Simulation summary

* Mn₂HfMg (space group No. 139): r²SCAN net moment 0.00 μB per atom
* Au₅Ca (space group No. 216): r²SCAN net moment 0.00 μB per atom
* ordered NaBa₂I₀.₂₅Br₀.₇₅O₆(100) slab (space group No. 221): r²SCAN surface energy 0.85 J/m²
* TlInO2 (space group I-42d): r²SCAN energy of formation -1.24 eV per atom